Simulation summary

When gamma-SnCu3 (at 3 GPa) is calculated with DFT (PBE), the calculated density is 8.970 g/cm3, the mean nearest-neighbour distance is 2.650 Å and the shortest Sn nearest-neighbor distance is 2.650 Å. In the lab, SnCu3 (orthorhombic Cu3Ti type, Pmmn) at ambient pressure shows a density of 8.9 g/cm³.
We ran DFT (PBEsol) on Ga3YSc2N6 (Pm) and found that its calculated density is 5.991 g/cm3, its mean nearest-neighbour distance is 2.119 Å, its cell length a is 5.515 Å, its unit-cell parameter b is 3.137 Å, its c-axis lattice parameter is 7.563 Å and its conventional-cell β is 91.14 deg.